AlIn$_5$N$_6$ in P3m1 was studied in GGA-PBE, where its cell parameter a equals 3.504 Å and its unit cell dimension c equals 17.11 Å.

Pt$_3$Mg$_2$O$_8$(0001) surface in R$\bar{3}$m (14.5-Å-thick slab) was studied in GGA-PBE, where its calculated E$_g$ equals 1.36 eV.

The neutral point defect Va$_{\mathrm{Se}}$ (site 1 of 3) in As$_2$Se$_3$ in C2/m (Se-rich environment, 30 atoms per supercell) was studied in PBE+D3 (remark: doubtful: it includes the strain energy of another functional's geometry), where its defect formation energy equals 1.48 eV.

Within GGA-PBE, the (0001) surface of hcp Zn in P63/mmc (9.8 Å film) is found to have an average nearest-neighbor distance of 2.656 Å, a film thickness measured between the outermost atomic centers of 7.286 Å and a separation of the closest pair of atoms of 2.656 Å.